Calculated properties

- Ru (P63/mmc), H-H pair (interstitial H), 96-site supercell: PBEsol on rescaled r2SCAN geometries (remark: not checked against measurements) maximum binding energy among the configurations examined (attraction positive) 0.005 eV
- isolated Bi atom on a suspended pristine 1T-PtSe2 monolayer: HSE06+rVV10 on r2SCAN+rVV10 geometries (remark: the same calculation in r2SCAN+rVV10 missed its lab check; may not be converged) binding energy at the most stable site, relative to the free atom (positive = bound) 1.02 eV, energy at the penetration transition state, referenced to the free atom 1.83 eV
- one Rh atom on a perfect, vacancy-free 1H-TaS2 ML sheet (freestanding): RPBE on rev-vdW-DF2 geometries (remark: the same calculation in r2SCAN+rVV10 missed its lab check) binding energy at the most stable site, relative to the free atom (positive = bound) 3.95 eV, energy at the penetration transition state, referenced to the free atom -1.03 eV
- one Na atom on free-standing pristine monolayer 1H-MoS2, at 4% biaxial tension: RPBE on r2SCAN+rVV10 geometries (remark: the same calculation in r2SCAN+rVV10 missed its lab check) binding energy at the most stable site, relative to the free atom (positive = bound) 1.48 eV, energy at the penetration transition state, referenced to the free atom 4.26 eV
- Cu (Fm-3m, #225), W-C pair (W on Cu's site and interstitial C), 108-site supercell, 1.90 Å apart, sharing 4 host neighbours, C beside 5 Cu: PBEsol on rescaled r2SCAN geometries (remark: not checked against measurements) binding energy (positive for attraction) 1.163 eV
- single Cr atom on free-standing ML 1T-ZrS2 with a top-bottom S vacancy pair at the shortest possible separation: r2SCAN+rVV10 (remark: this method missed its lab check; the empty opening is metastable) binding energy at the most stable site, relative to the free atom (positive = bound) 2.75 eV, energy at the penetration transition state, referenced to the free atom -1.27 eV, lowest-energy-site energy with respect to bulk chromium 1.00 eV, formation energy of the pass-through transition state, referenced to bulk Cr 2.48 eV, most favourable site energy, adatom on the perfect sheet taken as zero 0.02 eV, relative energy of the pass-through transition state (zero: adatom on pristine sheet) 1.50 eV
- one Zn atom on a perfect, vacancy-free 1H-MoTe2 ML sheet (freestanding): r2SCAN+rVV10 (remark: this method missed its lab check) binding energy at the most stable site, relative to the free atom (positive = bound) 0.21 eV, energy at the penetration transition state, referenced to the free atom 1.62 eV, lowest-energy-site energy with respect to bulk zinc 1.48 eV, formation energy of the pass-through transition state, referenced to bulk Zn 3.31 eV
- one Au atom on free-standing pristine monolayer 1H-MoS2, at 2% biaxial tension: RPBE on r2SCAN+rVV10 geometries (remark: the same calculation in r2SCAN+rVV10 missed its lab check) binding energy at the most stable site, relative to the free atom (positive = bound) 0.35 eV, energy at the penetration transition state, referenced to the free atom 4.96 eV
- Cs (single atom) / free-standing 1L h-BN with divacancy: RPBE on r2SCAN+rVV10 geometries (remark: the same calculation in r2SCAN+rVV10 missed its lab check) binding energy at the most stable site, relative to the free atom (positive = bound) 3.33 eV, energy at the penetration transition state, referenced to the free atom 2.39 eV, most favourable site energy, adatom on the perfect sheet taken as zero -3.42 eV, relative energy of the pass-through transition state (zero: adatom on pristine sheet) 2.30 eV
- single In atom on free-standing graphene with a four-atom hole made by removing one C and the three atoms bonded to it, whose 6 rim atoms each carry one H: rev-vdW-DF2 on r2SCAN+rVV10 geometries (remark: the same calculation in r2SCAN+rVV10 missed its lab check) binding energy at the most stable site, relative to the free atom (positive = bound) 1.73 eV, energy at the penetration transition state, referenced to the free atom 0.54 eV, most favourable site energy, adatom on the perfect sheet taken as zero -0.79 eV, relative energy of the pass-through transition state (zero: adatom on pristine sheet) 1.48 eV
- one Ir atom on free-standing graphene with a single C vacancy, at 6% biaxial tension: RPBE on r2SCAN+rVV10 geometries (remark: the same calculation in r2SCAN+rVV10 missed its lab check) binding energy at the most stable site, relative to the free atom (positive = bound) 9.78 eV, energy at the penetration transition state, referenced to the free atom -8.55 eV, most favourable site energy, adatom on the perfect sheet taken as zero -8.62 eV, relative energy of the pass-through transition state (zero: adatom on pristine sheet) -7.39 eV
- one Na atom on free-standing graphene with a hexavacancy (one ring removed): RPBE on r2SCAN+rVV10 geometries (remark: the same calculation in r2SCAN+rVV10 missed its lab check) binding energy at the most stable site, relative to the free atom (positive = bound) 3.09 eV, most favourable site energy, adatom on the perfect sheet taken as zero -2.65 eV